First-principles data

crystal & system & functional & remark & segregation energy at the most stable site, relative to an interstitial site in bulk Au (negative = favorable segregation) [eV] \\
\hline
N at the Σ5 (310)[001] symmetric tilt grain boundary in fcc Au & one solute atom per 0.54 nm² & RPBE & the same calculation in r2SCAN missed its lab check & -0.64 \\